First-principles data

- AgC₁₂ (P6/mmm): rev-vdW-DF2 volume 11.8 Å³ per atom